compound & theory & remark & result \\
\hline
a-Si–N–H (68 at.% Si, 12 at.% N and 20 at.% H, density 2.154 g/cm³) & r2SCAN+rVV10 & a learned potential made the glass; this method failed its lab check; its conductivities tend to be low & thermal conductivity at 600 K from Allen-Feldman theory 0.665 W/(m K) \\
amorphous Si30Ge19S37Te14 & r2SCAN+rVV10 & a learned potential made the glass; this method failed its lab check; its conductivities tend to be low & thermal conductivity at 100 K from Allen-Feldman theory 0.162 W/(m K); thermal conductivity at 150 K from Allen-Feldman theory 0.182 W/(m K); thermal conductivity at 200 K from Allen-Feldman theory 0.191 W/(m K); thermal conductivity at 250 K from Allen-Feldman theory 0.197 W/(m K); thermal conductivity at 400 K from Allen-Feldman theory 0.204 W/(m K); thermal conductivity at 500 K from Allen-Feldman theory 0.206 W/(m K) \\